## clean anatase TiO2(101) surface, As atom (bonded to 3 H, and to Ti of the surface) of intact adsorbed AsH3, coverage 0.86 × 10¹⁴ cm⁻²
HSE06 ΔSCF on r2SCAN+rVV10 geometries results
remark: its lab check passed, but had no case like this; its calibration, in a metal, may not carry over
As 3d5/2 binding energy (referenced to the vacuum level of the adsorbate-free surface, calibrated to one measured line): 48.60 eV

## adsorbate-free Cu(111), As atom (bonded to 3 N, and to Cu of the surface) of intact adsorbed As(NMe2)3, coverage 1.14 × 10¹⁴ cm⁻²
r2SCAN ΔSCF on r2SCAN+rVV10 geometries results
remark: its lab check passed, but had no case like this; its calibration, in a metal, may not carry over
As 3d5/2 BE (vs. EF, one-point calibration to experiment): 43.21 eV

## clean (110)-oriented GaAs surface, surface As atom (bonded to 3 Ga, and to B of the adsorbate; 0.3 Å below the adsorbate-free surface's top heavy atom) beside intact adsorbed BCl3, coverage 0.74 × 10¹⁴ cm⁻²
HSE06 ΔSCF on r2SCAN+rVV10 geometries results
remark: its lab check passed, but had no case like this; its calibration, in a metal, may not carry over
As 3d5/2 binding energy (referenced to the vacuum level of the adsorbate-free surface, calibrated to one measured line): 46.23 eV